## amorphous In-Ga-Zn-O (In:Ga:Zn = 5:1:3), O atom (bonded to 3 In and 1 Zn; 3.56 Å from the defect) at interstitial H (charge -1; as H on metal; nearest metals In at 2.0 Å, In at 2.0 Å, Zn at 2.6 Å, Zn at 3.0 Å and Ga at 3.2 Å)
LAK on r²SCAN geometries results
remark: such values missed their lab check; a learned potential made the glass; usually not the lowest form at this charge
¹⁷O quadrupolar coupling constant C_Q: 2.10 MHz

## the sublimation Li2(C10H18N3)2(s) → Li2(C10H18N3)2(g) (C10H18N3 has SMILES CN(C)Cc1ccc(CN(C)C)[n-]1), molecular crystal, space group P21/c, 4 formula units per primitive cell
r²SCAN-D4//rev-vdW-DF2 results
remark: the same calculation in rev-vdW-DF2 missed its lab check on differences between like compounds
sublimation energy excluding zero-point and thermal contributions: 122.7 kJ/mol
sublimation enthalpy at 298 K, estimated as the static lattice energy magnitude minus 2RT: 117.7 kJ/mol
change in D4 dispersion energy on sublimation (static, gas minus crystal): 80.1 kJ/mol

## TiAl [P4/mmm], (110) cleavage, CuAu-type (L1_0), complementary Al and Ti terminations, layers 1.41 Å apart before cleavage
r2SCAN meta-GGA results
dangling-bond density of the as-cut surface: 52.5 per nm²
P-wave modulus perpendicular to the plane: 213 GPa

## bare CoSi2(111) slab whose topmost trilayer is Si–Co–Si, surface Si atom (bonded to 3 Co and 3 Si, and to Sn of the adsorbate; 0.1 Å below the adsorbate-free surface's top heavy atom) beside intact adsorbed SnCl4, surface coverage 0.91 nm⁻²
RPBE ΔSCF on r²SCAN+rVV10 geometries results
remark: its lab check passed, but had no case like this; partly dissociated, with a bond stretched by over 18%; at best metastable, as a reacted form is lower
Si 2p3/2 core-level binding energy (CLBE, Fermi-level reference, aligned to one measured peak): 99.24 eV
XPS chemical shift of Si 2p3/2 from the substrate component: -0.26 eV

## amorphous In-Zn oxide (In:Zn = 1:3), O atom (bonded to 1 In and 3 Zn; 3.48 Å from the defect) at an O vacancy holding one H (charge -1; as H on metal; the missing O was bonded to 3 In and 1 Zn; nearest metals In at 1.6 Å, In at 2.0 Å, Zn at 2.3 Å, In at 2.7 Å and In at 3.6 Å)
r2SCAN meta-GGA results
remark: such values missed their lab check; a learned potential made the glass; it may ionize in a larger cell; metals trap two of the electrons, and in HSE06 such forms are almost never as stable as charge +1
¹⁷O quadrupolar coupling constant C_Q: 3.88 MHz
quadrupolar asymmetry: 0.59

## B-Nb2O5 [C2/c], Cu on Nb's site
r²SCAN with HSE06 band edges results
remark: less sure for a partly filled d or f shell; the host's gap is unsure; this method missed its lab check
(3-/4-) charge transition level above the VBM: 3.55 eV
(3-/4-) charge transition level below the CBM: 0.51 eV

## HfO2 [Pca21], Si on Hf's site next to Zr on Hf's site, charge -1, spin 1/2, about C1 symmetry, nucleus: O with 1 Si at 1.71 Å and 2 Hf at 2.11 to 2.23 Å, 1.71 Å from the atom with the most spin
HSE06 hybrid DFT results
remark: the electron may be partly the host's own
¹⁷O Fermi contact term: -52.7 MHz
¹⁷O dipolar hyperfine coupling T (A∥ = a_iso + 2T): -7.72 MHz
nuclear quadrupole coupling constant of ¹⁷O: 3.30 MHz
η_EFG: 0.85
net unpaired spin inside the atomic Voronoi polyhedron: 0.049 electrons
s-orbital spin population in the atom's PAW sphere: 0.006 electrons

## alpha-Al2O3 [R-3c], substitutional Cr on the Al site, charge +2, spin 1/2, about C1 symmetry, nucleus: O with 1 Cr at 1.82 Å and 3 Al at 1.92 to 2.07 Å, 1.82 Å from the atom with the most spin
r²SCAN on HSE06 geometries results
remark: the sign means little, as η is near 1
nuclear quadrupole coupling constant of ¹⁷O: 3.72 MHz

## bixbyite (Ia-3) In2O3 with a hydroxylated (111) face carrying bridging OH at an areal density of 3.4 nm⁻², W atom (in F5W; bonded to 5 F, and to O of the surface) of the adsorbed product of the step O-H* + WF6 → O-WF5* + HF, surface coverage 0.56 nm⁻²
PBEsol ΔSCF on r²SCAN+rVV10 geometries results
remark: not checked against measurements; the product may have lower forms; less sure, as electrons probably drifted into a level that the hole pulls down; less sure for a transition metal in a compound
E_B(W 4f7/2) − E_B(W 4f7/2 of W bonded to 6 F in gas-phase WF6): -4.58 eV

## fluorinated wurtzite ZnO(10-10), with 11.9 F per nm², O atom (bonded to Ru, and to Zn of the surface) of intact adsorbed RuO4, coverage 0.75 per nm²
r²SCAN ΔSCF on r²SCAN+rVV10 geometries results
remark: its lab check passed, but had no case like this; the surface is metastable, as it has a lower form; less sure, as electrons probably drifted into a level that the hole pulls down
O 1s binding energy (referenced to the vacuum level of the adsorbate-free surface, calibrated to one measured line): 538.19 eV
XPS chemical shift of O 1s from the substrate component: 1.02 eV
ΔBE_final(O 1s) vs. substrate peak: -0.75 eV

## h-BN-like AlN with 6.25% Si and 2.08% compensating vacancies on the cation sublattice, constrained to be planar, in-plane cell vectors of the wurtzite phase's (0001) plane scaled by -3% biaxial strain, one special quasi-random Al44Si3N48 cell
HSE06 on r²SCAN+rVV10 geometries results
remark: this method missed its lab check
computed band-gap energy (counting any defect levels): 4.8 eV

## reaction acac* → CH3C(CH)O* + CH3CO* on Ir(100), acac: acetylacetonate
optB88-vdW//rev-vdW-DF2 results
remark: not checked against measurements
ΔE of reaction with adsorbates at infinite separation: -0.71 eV